formula & space group & system & method & result \\
\hline
CuAsSe$_{2}$ & - & (100) slab, with a thickness of about 8 Å, orientation given in the ordered crystal's own axes & HISS & theoretical band gap E$_{g}$ 1.05 eV \\
Co$_{2}$FeAl & Fm-3m, #225 & point defect W$_{\mathrm{Al}}$, site fraction 1/8 & PBEsol+DMFT & max. long-lived d moment (PM state) 2.568 μ_B; largest instantaneous d-electron local moment 2.769 μ_B \\